Computed values

Compound & Space group & Functional & Remark & Result \\
\hline
monoclinic RbOsOCl$_4$ & C2/m & r2SCAN+rVV10 & - & average volume per atom 22.9 A^3/atom \\
rhombohedral Cu$_3$Co$_3$Se$_8$ & R$\bar{3}$m & r2SCAN meta-GGA & - & number of electrons in occupied 3d states per Cu atom 9.6; occupied Cu 3d band centre relative to E$_F$ -3.01 eV; number of electrons in occupied 3d states per Co atom 7.7; occupied Co 3d band centre relative to E$_F$ -1.85 eV; number of electrons in occupied 4p states per Se atom 4.5; occupied Se 4p band centre relative to E$_F$ -3.71 eV \\
orthorhombic LaPd$_3$In$_2$ & Pnma & r2SCAN meta-GGA & - & number of electrons in occupied 5d states per La atom 2.1; occupied La 5d band centre relative to E$_F$ -2.69 eV; number of electrons in occupied 4f states per La atom 0.2; occupied La 4f band centre relative to E$_F$ -2.23 eV; number of electrons in occupied 4d states per Pd atom 9.3; occupied Pd 4d band centre relative to E$_F$ -3.10 eV \\
Y3CoAl3Si2 & P-62m & r2SCAN meta-GGA & metallic, and in good metals electrons carry most of the heat & electronic contribution to the thermal conductivity at 300 K (Wiedemann–Franz law) 21 W/m-K; ratio of bulk to shear moduli (K/G) 1.28; longitudinal sound velocity v$_L$ 6.73 km s⁻¹; transverse speed of sound 4.16 km s⁻¹; average elastic wave velocity v$_m$ 4.59 km s⁻¹; Debye temperature T$_D$ 514 K; amorphous limit of the lattice thermal conductivity 1.2 W/m-K \\
triclinic C$_{18}$H$_{10}$N$_2$O & P$\bar{1}$ & r2SCAN+rVV10 & - & average atomic basin volume of carbon from Bader analysis 10.4 Å³; average atomic basin volume of hydrogen from Bader analysis 6.4 Å³; average atomic basin volume of oxygen from Bader analysis 13.3 Å³; average atomic basin volume of nitrogen from Bader analysis 22.5 Å³ \\
orthorhombic LaIn$_2$Sb$_2$ & Cmcm & r2SCAN+rVV10 & - & avg. Im ε$_{inter}$ for λ from 800 to 2500 nm 36 \\
orthorhombic MnB$_4$ & Immm & r2SCAN meta-GGA & - & magnitude of the B quadrupole coupling constant 0.947 MHz; highest-frequency B NQR line 0.541 MHz \\
tetragonal Sc$_2$Ni$_2$Cu & P4/mbm & r2SCAN meta-GGA & - & magnitude of the Ni quadrupole coupling constant 22.2 MHz; highest-frequency Ni NQR line 11.2 MHz; EFG tensor eigenvalue V$_{zz}$ for Cu 5.19 ×10²¹ V/m²; copper electric field gradient (EFG) asymmetry parameter 0.00; magnitude of the Cu quadrupole coupling constant 27.6 MHz; highest-frequency Cu NQR line 13.8 MHz \\